## TaWS4, atomically thin sheet
GGA-PBE results
density of states within about 0.2 eV of the Fermi energy: 0.406 states/eV per atom

## NiNbSe4, atomically thin sheet
GGA-PBE results
density of states within about 0.2 eV of the Fermi energy: 0.376 states/eV per atom